Formula & Space group & Theory & Remark & Result \\
\hline
BiMn3(IO3)(SeO3)7 & P1 & DFT-HSE06 & the magnetic order is undecided & maximum local magnetic moment 2.58 μB; spontaneous magnetization 0.06 T; FM stabilisation energy against the most favourable competing order -1 meV per magnetic atom \\
InLuSr3O6 & No. 167 & DFT-r2SCAN & - & formation enthalpy -2.92 eV/atom \\
ZrCoSe & No. 129 & r2SCAN+rVV10 & the magnetic order is undecided & total magnetic moment per atom 0.32 μB/atom \\
Ta6Ba7O21 & No. 12 & DFT-r2SCAN & - & total magnetic moment per atom 0.00 μB/atom \\